Computed values

When C on O's site next to Ge on Si's site in α-quartz SiO2 (P3221) (charge -1, spin 1/2, about C1 symmetry, nucleus: O with 1 Si at 1.59 Å and 1 Ge at 1.78 Å, 3.01 Å from the atom with the most spin) is calculated with HSE06, the principal ¹⁷O hyperfine value (smallest in size) is -12.1 MHz, the principal ¹⁷O hyperfine value (middle in size) is -12.1 MHz, the principal ¹⁷O hyperfine value (largest in size) is -21.5 MHz and the core-polarization part of the isotropic ¹⁷O hyperfine coupling is 2.11 MHz.